Computed values

According to r2SCAN+U+rVV10 shifted to the HSE06 gap, Tl2GaVCl6 in P-1 has a calculated absorption threshold measured from the band-gap energy of 0.06 eV, a direct optical absorption onset E_onset at 10 μm⁻¹ of 3.48 eV, an optical absorption coefficient for vertical transitions at a wavelength of 589 nm of 0.53 per μm and a maximum theoretical PV efficiency for a 0.5-micrometer-thick absorber (direct absorption only) of 16.2 %.
According to HSE, Cs3LaTb2Te6 in C2/m (remark: 4f levels left out) has a calculated energy gap of 2.00 eV.
According to r²SCAN, NbPt8Al2 in C2/m has an Al quadrupolar coupling constant C_Q (absolute value) of 4.00 MHz and a frequency of the uppermost Al NQR line of 1.06 MHz.
At the HSE level, C12H16CdN2O8 in C2/m shows a calculated minimum direct band gap of 4.92 eV and a calculated band gap with SOC of 4.87 eV.
According to r²SCAN, HfNb4Sb4 in I4/m has a Nb–Sb nearest-neighbor distance of 2.80 Å and a Hf–Nb nearest-neighbor distance of 3.05 Å.
According to r²SCAN, CaRuSi in P4/nmm has an average Bader volume of Ca of 15.2 Å^3, an average Bader volume of Ru of 20.6 Å^3 and an average Bader volume of Si of 24.1 Å^3.
At the r²SCAN level, Mg4PdSn3 in P4/mmm shows an electronic density of states at the Fermi level N(E_F) of 0.32 per eV per atom.
According to r2SCAN+rVV10, lutetium oxyiodide (LuOI) in P4/nmm has an energy above hull (E_hull) of 0.0 meV/atom, an atomization energy per atom of 5.92 eV per atom, a calculated density of 7.81 g/cc and a spin-orbit-corrected formation energy per atom of -2.938 eV per atom.
At the r²SCAN level, TiRhZn6 in P-6m2 shows a formation enthalpy of -0.23 eV per atom.
At the r²SCAN level, NbFePt3 in C2/c shows a formation enthalpy of -0.54 eV per atom.
At the r2SCAN+rVV10 level, C24H26Cl2N4O12 in P2/c shows an EFG tensor eigenvalue V_zz for N of 1.98 ×10²¹ V/m², a (V_xx − V_yy)/V_zz at the N site of 0.38, a N quadrupolar coupling constant C_Q (absolute value) of 0.977 MHz, a frequency of the uppermost N NQR line of 0.826 MHz, an EFG tensor eigenvalue V_zz for Cl of 2.36 ×10²¹ V/m² and a (V_xx − V_yy)/V_zz at the Cl site of 0.88.
At the r²SCAN level, Sc5MoRu6 in Immm shows a perceptual lightness L* of 78, a redness (a*) of 0.00, a b* of 1 and a CIELAB chroma C* of 1.
According to r2SCAN+rVV10, Ba7BiSe5 in Cmcm has a Ba–Se nearest-neighbor distance of 3.23 Å and a Ba–Bi nearest-neighbor distance of 3.52 Å.
At the r2SCAN + SOC level, Lu3O2F5 in Pnma shows a hole-band spin splitting of 0.00 meV, a k-linear spin-splitting coefficient of the valence band of 0.00 eV Å, a spin-splitting energy ΔE (CB) of 0.00 meV and a CB spin-splitting coefficient α of 0.00 eV Å.
At the r²SCAN level, SrPdAuAl2 in P4/nmm shows a cell volume per atom of 20.6 Å^3/atom.
At the r²SCAN level, SrAuIn3 in I4mm shows an average net Bader charge per Sr atom of 1.43 e, an average net Bader charge per Au atom of -1.23 e and an average net Bader charge per In atom of -0.07 e.